crystal & system & theory & remark & result \\
\hline
pristine Cu(111) & tetrakis(ethylmethylamido)hafnium adsorbed on a full inhibitor layer of pyridine (bound by pyridine → C5H4N* + ½ H2; 4.7 per nm²), 1.48 nm² periodic slab model & transition-state theory on optB88-vdW//r2SCAN+rVV10 & not checked against measurements; with estimated vibrations & log10 of the rate constant of molecular desorption in s⁻¹ (150 °C) 10.5; log10 of the rate constant of molecular desorption in s⁻¹ (250 °C) 12.4 \\
gaseous Se(tBu)Cl⁺ & doublet, cation of: (tert-butyl)chloroselenium & ωB97X-D3(BJ) & - & Hirshfeld charge on the Se atom 0.53 e; Hirshfeld charge on the tert-butyl ligand 0.33 e; Hirshfeld charge on the Cl atom 0.14 e; Hirshfeld spin population on the Se atom 0.75; Hirshfeld spin population on the tert-butyl ligand 0.07; Hirshfeld spin population on the Cl atom 0.18 \\